Computed values

With Boltzmann equation in r²SCAN+U, with Mg's mass set to 58.7, we obtain for MgNiO₂ [P4/mmm] (temperature: 300, grain: 20, mass of: Mg, mass: 58.7) (remark: without scattering by spins) a r2SCAN+U phonon thermal conductivity in the b direction at room temperature from the Boltzmann transport equation with one element's atomic mass changed of 39.65 W/(m K), a κph ∥ c (300 K, phonon BTE, r2SCAN+U, mass of one atomic species changed) of 35.47 W/(m K) and a r2SCAN+U mean phonon thermal conductivity κph from the Boltzmann transport equation for 20 nm grains at room temperature with the mass of one atomic species altered of 8.76 W/(m K).
Calculations on BMoO₃ [R3̄c] (temperature: 300, mass of: Mo, mass: 27.0) with Boltzmann equation in r²SCAN+U, with Mo's mass set to 27 (remark: without scattering by spins) yield a r2SCAN+U phonon thermal conductivity in the b direction at room temperature from the Boltzmann transport equation with one element's atomic mass changed of 48.91 W/(m K) and a κph ∥ c (300 K, phonon BTE, r2SCAN+U, mass of one atomic species changed) of 51.64 W/(m K).
Calculations on CuMoO₂ [R3̄m] (temperature: 300, mass of: Cu, mass: 23.0) with Boltzmann equation in r²SCAN+U, with Cu's mass set to 23 (remark: without scattering by spins) yield a r2SCAN+U phonon thermal conductivity in the b direction at room temperature from the Boltzmann transport equation with one element's atomic mass changed of 22.01 W/(m K) and a κph ∥ c (300 K, phonon BTE, r2SCAN+U, mass of one atomic species changed) of 29.32 W/(m K).